rev-vdW-DF2 gives solid Ti(C13H14)(OMe)(Me) (C13H14 has SMILES CC(C)(c1ccc[cH-]1)c1ccc[cH-]1) (molecular crystal, space group P21/c, Z = 4 in the primitive cell, hypothetical structure based on the Zr analogue) (remark: this method missed its lab check on differences between like compounds; this functional's sublimation energies depend on the pseudopotentials) a static sublimation energy (no vibrations) of 112.6 kJ/mol, a sublimation enthalpy at 298 K (estimated as the static energy minus 2RT) of 107.6 kJ/mol, an energy to separate the crystal into unrelaxed molecules of 116.7 kJ/mol and an energy change of a free molecule on relaxing from its shape in the crystal of -4.1 kJ/mol. r2SCAN+rVV10//rev-vdW-DF2 predicts that the sublimation Sn(Me)3(OH)(s) → Sn(Me)3(OH)(g) (chain structure, space group P21, an ordered model of a disordered crystal) (remark: the same calculation in rev-vdW-DF2 missed its lab check on differences between like compounds) has a static sublimation energy (no vibrations) of 106.7 kJ/mol and a sublimation enthalpy at 298 K of 98.8 kJ/mol. rev-vdW-DF2 predicts that the sublimation Ga2(mmp)2Cl4(s) → Ga2(mmp)2Cl4(g) (P21/c phase, molecular solid, 2 formula units in each primitive cell) (remark: this method missed its lab check on differences between like compounds; this functional's sublimation energies depend on the pseudopotentials) has a static sublimation energy (no vibrations) of 144.0 kJ/mol, a sublimation enthalpy at 298 K of 139.0 kJ/mol, an energy to separate the crystal into unrelaxed molecules of 147.1 kJ/mol and an energy change of a free molecule on relaxing from its shape in the crystal of -3.1 kJ/mol. rev-vdW-DF2 gives solid Ti(C15H27Si)2 (C15H27Si has SMILES Cc1c(C)c([Si](C)(C)C(C)(C)C)[c-](C)c1C) (ordered model of a disordered molecular solid, P21/c symmetry, primitive-cell Z = 2) (remark: this method missed its lab check on differences between like compounds; this functional's sublimation energies depend on the pseudopotentials) a static sublimation energy (no vibrations) of 156.8 kJ/mol, a sublimation enthalpy at 298 K (estimated as the static energy minus 2RT) of 151.9 kJ/mol, an energy to separate the crystal into unrelaxed molecules of 170.2 kJ/mol and an energy change of a free molecule on relaxing from its shape in the crystal of -13.4 kJ/mol. r2SCAN+rVV10//rev-vdW-DF2 predicts that solid Zr(C5Me5)(BH4)3 (P-1 phase, molecular solid, 2 formula units in each primitive cell) (remark: the same calculation in rev-vdW-DF2 missed its lab check on differences between like compounds) has a static sublimation energy (no vibrations) of 104.2 kJ/mol and a sublimation enthalpy at 298 K (estimated as the static energy minus 2RT) of 99.3 kJ/mol. PBE0-D4//rev-vdW-DF2 predicts that the sublimation Hf2(C6H15NSi)2(NMe2)4(s) → Hf2(C6H15NSi)2(NMe2)4(g) (C6H15NSi has SMILES CC(C)(C)[Si](C)(C)[N-2]) (P21/c phase, molecular solid, 2 formula units in each primitive cell) (remark: the same calculation in rev-vdW-DF2 missed its lab check on differences between like compounds) has a static sublimation energy (no vibrations) of 125.0 kJ/mol, a sublimation enthalpy at 298 K (estimated as the static energy minus 2RT) of 120.0 kJ/mol and a D4 dispersion part of the static sublimation energy of 151.1 kJ/mol. rev-vdW-DF2 predicts that solid Ti(C5H4Me)2Cl2 (molecular crystal, space group Pnma, 4 formula units per primitive cell, hypothetical packing copied from the Hf analogue) (remark: this method missed its lab check on differences between like compounds; this functional's sublimation energies depend on the pseudopotentials) has a static sublimation energy (no vibrations) of 126.0 kJ/mol, a sublimation enthalpy at 298 K (estimated as the static energy minus 2RT) of 121.0 kJ/mol, an energy to separate the crystal into unrelaxed molecules of 129.8 kJ/mol and an energy change of a free molecule on relaxing from its shape in the crystal of -3.9 kJ/mol. rev-vdW-DF2 predicts that solid Cu(C9H15N2)2 (C9H15N2 has SMILES CCN=C(C)C=C1CCC[N-]1) (C2/c phase, molecular solid, 2 formula units in each primitive cell) (remark: this method missed its lab check on differences between like compounds; this functional's sublimation energies depend on the pseudopotentials) has a static sublimation energy (no vibrations) of 140.0 kJ/mol, a sublimation enthalpy at 298 K of 136.3 kJ/mol, an energy to separate the crystal into unrelaxed molecules of 142.1 kJ/mol and an energy change of a free molecule on relaxing from its shape in the crystal of -2.1 kJ/mol. rev-vdW-DF2 gives solid Co(C13H15)2 (C13H15 has SMILES CC(C)(C)[c-]1ccc2ccccc21) (P21/c phase, molecular solid, 2 formula units in each primitive cell) (remark: this method missed its lab check on differences between like compounds; this functional's sublimation energies depend on the pseudopotentials) a static sublimation energy (no vibrations) of 140.7 kJ/mol, a sublimation enthalpy at 298 K (estimated as the static energy minus 2RT) of 135.8 kJ/mol, an energy to separate the crystal into unrelaxed molecules of 143.1 kJ/mol and an energy change of a free molecule on relaxing from its shape in the crystal of -2.3 kJ/mol. PBE0-D4//rev-vdW-DF2 predicts that Ga(C₆H₁₅N)Br₃(s) (C₆H₁₅N = CCN(CC)CC in SMILES notation) (molecular crystal, space group Pna21, 4 formula units per primitive cell, hypothetical packing copied from the Al analogue, an ordered model of a disordered crystal) (remark: the same calculation in rev-vdW-DF2 missed its lab check on differences between like compounds) has a static sublimation energy (no vibrations) of 110.1 kJ/mol, a sublimation enthalpy at 298 K (estimated as the static energy minus 2RT) of 105.2 kJ/mol and a D4 dispersion part of the static sublimation energy of 95.6 kJ/mol. PBE0-D4//rev-vdW-DF2 gives the sublimation Ga2(C6H14N3)2(Et)4(s) → Ga2(C6H14N3)2(Et)4(g) (molecular crystal, SG P-1, 1 f.u./primitive cell) (remark: the same calculation in rev-vdW-DF2 missed its lab check on differences between like compounds) a static sublimation energy (no vibrations) of 138.3 kJ/mol, a sublimation enthalpy at 298 K (estimated as the static energy minus 2RT) of 133.4 kJ/mol and a D4 dispersion part of the static sublimation energy of 149.7 kJ/mol. r2SCAN+rVV10//rev-vdW-DF2 predicts that solid Ba(C9H23N3)(C2H12B2N)2 (C9H23N3 has SMILES CN(C)CCN(C)CCN(C)C, C2H12B2N has SMILES [BH3-][N+]([BH3-])(C)C) (P21/c phase, molecular solid, 4 formula units in each primitive cell) (remark: the same calculation in rev-vdW-DF2 missed its lab check on differences between like compounds) has a static sublimation energy (no vibrations) of 154.7 kJ/mol and a sublimation enthalpy at 298 K (estimated as the static energy minus 2RT) of 149.8 kJ/mol. rev-vdW-DF2 predicts that solid C8H22Cl2N2Si3 (SMILES C[Si](C)(C)N1CCN([Si](C)(C)C)[Si]1(Cl)Cl) (molecular crystal, space group Pbcn, 4 formula units per primitive cell) (remark: this method missed its lab check on differences between like compounds; this functional's sublimation energies depend on the pseudopotentials) has a static sublimation energy (no vibrations) of 109.6 kJ/mol, a sublimation enthalpy at 298 K (estimated as the static energy minus 2RT) of 104.7 kJ/mol, an energy to separate the crystal into unrelaxed molecules of 112.3 kJ/mol and an energy change of a free molecule on relaxing from its shape in the crystal of -2.6 kJ/mol. r2SCAN-D4//rev-vdW-DF2 predicts that C₁₈H₄₀Cl₂N₂Si₄ as a crystalline solid (P21/c phase, molecular solid, 2 formula units in each primitive cell) (remark: the same calculation in rev-vdW-DF2 missed its lab check on differences between like compounds) has a static sublimation energy (no vibrations) of 119.2 kJ/mol, a sublimation enthalpy at 298 K (estimated as the static energy minus 2RT) of 114.2 kJ/mol and a D4 dispersion part of the static sublimation energy of 86.7 kJ/mol. rev-vdW-DF2 gives the sublimation Zn2(C9H18NS2)4(s) → Zn2(C9H18NS2)4(g) (C9H18NS2 has SMILES CCCCN(CCCC)C(=S)[S-]) (ordered model of a disordered molecular solid, P21/c symmetry, primitive-cell Z = 4) (remark: this method missed its lab check on differences between like compounds; this functional's sublimation energies depend on the pseudopotentials) a static sublimation energy (no vibrations) of 323.1 kJ/mol, a sublimation enthalpy at 298 K (estimated as the static energy minus 2RT) of 318.2 kJ/mol, an energy to separate the crystal into unrelaxed molecules of 355.1 kJ/mol and an energy change of a free molecule on relaxing from its shape in the crystal of -31.9 kJ/mol. r2SCAN+rVV10//rev-vdW-DF2 predicts that solid C20H34Ge2N4 (SMILES CC[N]1[Ge][N](CC)c2cc3c(cc21)[N](CC(C)(C)C)[Ge][N]3CC(C)(C)C) (P21/c phase, molecular solid, 4 formula units in each primitive cell) (remark: the same calculation in rev-vdW-DF2 missed its lab check on differences between like compounds) has a static sublimation energy (no vibrations) of 167.8 kJ/mol and a sublimation enthalpy at 298 K (estimated as the static energy minus 2RT) of 162.9 kJ/mol.